- amorphous In-Zn oxide (In:Zn = 1:3), Zn atom (bonded to 4 O; 3.67 Å from the defect) at an O vacancy holding one H (charge +1; as H on metal; the missing O was bonded to 1 In and 3 Zn; nearest metals Zn at 1.7 Å, In at 2.1 Å, Zn at 2.2 Å, Zn at 2.5 Å and Zn at 3.1 Å): r2SCAN (remark: such values missed their lab check; a learned potential made the glass) C_Q(⁶⁷Zn) 23.8 MHz, quadrupole asymmetry parameter η 0.73
- thermal ALD of Rh on Rh(211) from Rh(C2H4)2(acac), then O2, then H2, doses: 10 Pa for 2 s then 100 Pa for 10 s then 100 Pa for 10 s, with 5 s purges, acac: acetylacetonate: a mean-field microkinetic model on RPBE//rev-vdW-DF2 (worse than guessing on published processes) (remark: this model missed its lab check; every site acts as a step edge in the model; the model has no sink for the precursor's carbon, so any that stays limits growth; saturation is unsure, as dense layers rebuild the surface; no growth of Rh; that may be false, as this functional puts deposition too far uphill) net per-cycle Rh growth at 200 °C 0.040 atoms/nm², net per-cycle Rh growth at 300 °C 0.051 atoms/nm²
- Si0.5Ge0.5(100)-(2×1), with one H on each dimer atom, etch step (*Ge)2(*SiH)GeH + H2O(g) → (*Ge)2(*SiH)Ge(OH) + H2(g) (H2O replacing H), 1.22 nm² cell: HSE06-D3(BJ)//r2SCAN+rVV10 (remark: r2SCAN+rVV10 missed its lab check on barriers; one random arrangement of the alloy) barrier height measured from the adsorbed state 1.80 eV, transition-state energy relative to the separated reactants 1.57 eV, E<sub>a</sub>,rev (from the adsorbed products) 1.54 eV, overall energy barrier, desorption included (largest energy rise from any state to any later state) 1.80 eV
- RhCl(CO)<sub>2</sub> + SiCl<sub>2</sub> → Rh(SiCl<sub>3</sub>)(CO)<sub>2</sub> (insertion, gas phase): ωB97X-D3(BJ) length of the reacting Rh–Cl bond in the first reactant 2.24 angstrom, Mayer bond order of the reacting Rh-Cl bond in the first reactant 0.84, q<sub>Hirshfeld</sub>(Rh) in the first reactant 0.27 e
- amorphous oxide with a metal composition of In:Ga:Zn = 1:1:2, O atom (bonded to 3 In and 1 Zn; 2.99 Å from the defect) at an O vacancy holding one H (charge +1; as H on metal; the missing O was bonded to 3 In and 1 Zn; nearest metals Zn at 1.9 Å, In at 2.2 Å, In at 2.3 Å, In at 2.7 Å and Zn at 3.6 Å): LAK on r2SCAN geometries (remark: such values missed their lab check; a learned potential made the glass; includes a lasting rearrangement of the glass) oxygen-17 quadrupolar coupling C_Q -1.99 MHz
- amorphous oxide with a metal composition of In:Ga:Zn = 4:2:3, O atom (bonded to 3 In and 1 Zn at 2.08 to 2.21 Å), undefected host, quenched structure no. 4: HSE06 on r2SCAN geometries (remark: such values missed their lab check; a learned potential made the glass) oxygen-17 quadrupolar coupling C_Q 2.02 MHz
- B in place of Al at the 180° domain wall on (21-30) in wurtzite AlN, an IDB* with a kink every 2½ cells, whose step moves those kinks, at +4% biaxial strain across the polar axis, charge 0, one defect per 83 Å² of wall: r2SCAN+rVV10 shortest B bond length at the most stable site at the domain wall 1.52 angstrom, Bader atomic charge of B in the minimum-energy configuration at the domain wall 2.24 e, shortest bond length of B in the energetically favored domain 1.60 angstrom, net atomic charge of B from Bader analysis, preferred domain 2.13 e
- HfN [Fm-3m], Mo on Hf's site: optB86b-vdW on r2SCAN geometries (remark: not checked against measurements) solution energy of Mo relative to bulk Mo and bulk Hf 2.75 eV
- bilayer of WSSe (Se-W-S from the bottom) on MoSSe (Se-Mo-S from the bottom) in AbA AbA stacking, stacking listed bottom to top, anions in uppercase, layers strained to a common in-plane lattice constant: optB86b-vdW (remark: not checked against measurements) dipole potential step (upper vacuum relative to lower vacuum) -1397.9 mV
- glassy InGaZnO<sub>4</sub>, O atom (neighbours Ga at 1.97 Å (which has 4 O), Ga at 1.99 Å (4 O), Ga at 2.02 Å (4 O), Zn at 2.20 Å (5 O); 2.43 Å from the defect) at an O vacancy (charge +2; the missing O was bonded to 1 Ga and 2 Zn; nearest metals Zn at 1.9 Å, Ga at 2.1 Å, Zn at 2.6 Å, Zn at 2.8 Å and Zn at 3.3 Å): r2SCAN with half a core hole (remark: such values missed their lab check; a learned potential made the glass) O K-edge XAS onset shift vs. the same atom in the defect-free structure 0.29 eV, centre-of-gravity shift of the O K-edge absorption spectrum with respect to the same atom in the defect-free cell -0.14 eV
- gaseous RuI2⁺, sextet, cation of: ruthenium diiodide: ωB97X-D3(BJ) (remark: a ground state's spin is unsure) Hirshfeld partial charge on ruthenium 0.64 e, charge on each iodine atom by Hirshfeld partitioning 0.18 e, Hirshfeld spin population ρ<sub>spin</sub>(Ru) 3.53, Hirshfeld N<sub>α</sub> − N<sub>β</sub> for each I atom 0.73
- HfO<sub>2</sub> (polar orthorhombic, No. 29) doped with Nb on 6.25% of cation sites and N on 3.12% of anion sites, fully relaxed Hf<sub>30</sub>Nb<sub>2</sub>O<sub>62</sub>N<sub>2</sub> supercell, one special quasi-random structure: HSE06 (remark: not checked against measurements) VRH bulk modulus 214 GPa, shear modulus (Voigt–Reuss–Hill average) 117 GPa
- bare Cu(111), reaction [C2H5S]* + Ru(tmm)(CO)3 → [C2H5S]Ru(tmm)(CO)2* + CO (Ru(tmm)(CO)3 = tricarbonyl(trimethylenemethane)ruthenium) at a full inhibitor layer of ethanethiol (bound by EtSH → C2H5S* + ½ H2; 6.1 per nm²), less one molecule per cell,, 1.48 nm² cell, gas at 10 Pa: transition-state theory on rev-vdW-DF2//r2SCAN+rVV10 (remark: not checked against measurements; with estimated vibrations) −k<sub>B</sub> d ln k<sub>des</sub>/d(1/T) of the gaseous product at 250 °C 0.12 eV, log10 k<sub>des</sub> (k<sub>des</sub> in s⁻¹) for the gaseous product at 250 °C 12.8
- pristine RuAl(110), surface Ru atom (bonded to 6 Al and 4 Ru, and to 2 Cl and Mo of the adsorbate; 0.4 Å above the adsorbate-free surface's top heavy atom) beside intact adsorbed MoOCl4, adsorbed at a surface density of 1.00 × 10¹⁴ per cm²: RPBE ΔSCF on r2SCAN+rVV10 geometries (remark: its lab check passed, but had no case like this; at best metastable, as a reacted form is lower) Ru 3d5/2 core-level shift with respect to the substrate line 0.50 eV
- Cl-terminated Si(100)-(2×1) (one Cl per dimer atom), recoil ejection of Cl from the surface, kick 50° from the outward normal at a random open azimuth to the Cl atom, which has 1 Cl-Si bond to the surface and is outermost, 1.18 nm² cell at 0 K: PBEsol on r2SCAN geometries (remark: the same calculation in r2SCAN missed its lab check on differences between elements' cohesive energies) energy cost of removing a neutral chlorine atom with all atomic positions fixed 4.33 eV
- CH3CC adsorbed on Si-terminated TaSi2(10-12): rev-vdW-DF2 net Bader charge of the adsorbate -2.27 e, work function change upon adsorption at one adsorbate per 1.53 nm² -0.20 eV, largest harmonic frequency of the adsorbed species 3003 1/cm
- diamond-cubic Ge [Fd-3m], interstitial Au, in the lowest form on its migration path: PBEsol (remark: the same calculation in r2SCAN missed its lab check) min eig(P<sub>ij</sub>), elastic dipole tensor, q = +1, E<sub>F</sub> − E<sub>VBM</sub> = 0 (positive for expansion) 8.0 eV, middle eigenvalue of the elastic dipole tensor, charge state +1, E<sub>F</sub> at the valence band maximum (positive for lattice expansion) 10.7 eV, most positive principal value of the elastic dipole tensor for charge state +1, Fermi level pinned at the VBM (positive for an expansive defect) 10.7 eV
- Li adatom on a freestanding 1T-phase PtSe<sub>2</sub> monolayer: r2SCAN+rVV10 (remark: not checked against measurements) binding energy of the free neutral atom to the sheet (positive if bound) 2.14 eV
- polar orthorhombic (Pca21) HfO2 with Lu on 18.8% of the cation sites and compensating vacancies on 4.69% of the O sites, stress-free, one quasi-random Hf26Lu6O61 cell, single domain, axis 1 the long one and 3 along the polarization as counted from fluorite: PBEsol (remark: not checked against measurements; the polar phase is strongly distorted; a more distorted form of the stress-free polar phase is lower) piezoelectric coefficient e<sub>33</sub> 0.19 C/m2, piezoelectric coefficient e<sub>31</sub> 0.94 C/m2, piezoelectric coefficient e<sub>32</sub> -0.07 C/m2, piezoelectric coefficient e<sub>15</sub> 0.36 C/m2, piezoelectric coefficient e<sub>24</sub> 0.87 C/m2
- dissociative (e,2e) ionization of gas-phase Ru(C<sub>2</sub>H<sub>4</sub>)(CO)<sub>3</sub> to CO⁺ and neutral Ru(C<sub>2</sub>H<sub>4</sub>)(CO)<sub>2</sub>: B2GP-PLYP-D3(BJ)//ωB97X-D3(BJ) (remark: not checked against measurements) thermochemical threshold E<sub>th</sub>(0 K) 15.71 eV
- reaction CH3OH* → CH3* + OH* on Ru(0001) precovered with 1.9 (EtCp) per nm², periodic surface cell of 1.59 square nanometres: rev-vdW-DF2 (remark: this method missed its lab check on clean surfaces' barriers; a structure isn't fully relaxed; it binds differently on the clean surface; the clean surface's cell may differ in width) difference in gas-referenced transition-state energy between the covered and clean surfaces (covered − clean) 0.01 eV
- amorphous oxide with a metal composition of In:Ga:Zn = 3:1:2, Zn atom (neighbours O at 1.87, 1.97, 1.98 and 2.01 Å; nearest metal Zn at 2.85 Å), undefected host, quenched structure no. 5: r2SCAN ΔSCF (remark: not checked against measurements; a learned potential made the glass) E<sub>B</sub>(Zn 2p) − ⟨E<sub>B</sub>(Zn 2p, defect-free film)⟩ 0.01 eV
- bare (-111) surface of monoclinic HfO<sub>2</sub>, C atom (bonded to 3 C and Ru; one of 2 alike) of intact adsorbed Ru(EtCp)2, adsorbed at a surface density of 0.76 × 10¹⁴ per cm²: PBEsol ΔSCF on r2SCAN+rVV10 geometries (remark: its lab check passed, but had no case like this) C 1s core ionization energy (relative to the vacuum level of the surface with no adsorbate, calibrated using one experimental peak) 290.26 eV
- Si (Fd-3m) with C on 0.781% of the Si sites (3.9×10²⁰ cm⁻³), periodic array of neutral dopants, at the undoped r2SCAN lattice, no spin-orbit coupling: r2SCAN (remark: the same calculation in HSE06 missed its lab check) calculated shift in bandgap energy from the undoped to the doped crystal (host-like band edges) -0.006 eV
- hydroxylated β-Ga2O3(010), with 5.8 terminal OH and 5.8 bridging OH per nm², after adsorbing 2.9 HCl per nm², removal of one surface atom as H2O(g), 1.37 nm² cell: rev-vdW-DF2//r2SCAN+rVV10 (remark: not checked against measurements; an upper bound) lowest removal energy found among the sites, with any ligands supplied by the surface 0.46 eV
- amorphous Ga-Zn oxide (Ga:Zn = 1:1), O atom (neighbours Ga at 1.81 Å (which has 4 O), Zn at 1.99 Å (4 O), Zn at 2.01 Å (3 O); 2.86 Å from the defect) at an O vacancy holding one H (charge 0; as H on metal; the missing O was bonded to 1 Ga and 3 Zn; nearest metals Ga at 1.9 Å, Zn at 2.4 Å, Zn at 2.6 Å, Ga at 2.8 Å and Zn at 2.9 Å): LAK on r2SCAN geometries (remark: not checked against measurements; a learned potential made the glass; this form is never the stable one in HSE06) isotropic ¹⁷O hyperfine constant a<sub>iso</sub> -48.0 MHz, smallest-magnitude ¹⁷O A-tensor principal component -35.5 MHz, ¹⁷O hyperfine coupling A<sub>yy</sub> (intermediate-magnitude principal value) -35.8 MHz, oxygen-17 principal hyperfine parameter A of largest magnitude -72.6 MHz
- (0001) surface of β-Si<sub>3</sub>N<sub>4</sub> with 6.0 OH and 6.0 NH groups per square nanometre, dicarbonyl(methylcyclopentadienyl)(nitrosyl)molybdenum adsorbed, 1.50 nm² periodic slab model: optB88-vdW//r2SCAN+rVV10 (remark: not checked against measurements; the slab has a lower form) energy of molecular adsorption, with negative values meaning bound -0.90 eV
- isolated system of one neutral argon atom and one neutral platinum atom, lowest-energy state found, zero impact parameter, as a function of c.m. collision energy: scalar-relativistic ωB97M-V (remark: not checked against measurements) r<sub>min</sub> at 300 eV 0.846 angstrom, r<sub>min</sub> at 1000 eV 0.614 angstrom, r<sub>min</sub> at 3000 eV 0.4326 angstrom
- CH<sub>3</sub>C(CH<sub>3</sub>)NCCH<sub>2</sub>(a) → CH<sub>3</sub>C(CH<sub>2</sub>)NCCH<sub>2</sub>(a) + H(a) on the Si-terminated (111) face of NiSi<sub>2</sub>: RPBE//rev-vdW-DF2 forward activation barrier from the adsorbed reactant 0.90 eV
- AlN, Sr-for-Al substitution, in the q = -1 charge state: r2SCAN mean QTAIM charge q(N) of 3 atoms 2.3 Å from the centre of the defect -2.31 e, Bader atomic charge at a single N site (distance to defect centre: 2.4 Å) -2.33 e, Bader atomic charge at a single N site (distance to defect centre: 3.0 Å) -2.40 e, Bader atomic charge at a single Al site (distance to defect centre: 3.1 Å) 2.39 e, mean QTAIM charge q(Al) of 11 atoms 3.2 Å from the centre of the defect 2.39 e
- reaction Me-amd* → CH3NC(CH3)NCH2* + H* on Co/Si-terminated CoSi(100), Me-amd: N,N'-dimethylacetamidinate: r2SCAN+rVV10//rev-vdW-DF2 (remark: not checked against measurements; the slab's lower magnetic state isn't used) ΔE of reaction with adsorbates at infinite separation 0.42 eV
- the aqueous reaction HF + SiH2F2 → SiHF3 + H2, undissociated molecules at 1 mol/L in pure water, no explicit solvent: DLPNO-CCSD(T)/CBS//B3LYP-D4 plus ωB97M-V/SMD solvation (remark: checked against only a few measurements; the continuum hydrates HF too weakly) G(products) − G(reactants) at 25 °C -118.5 kJ/mol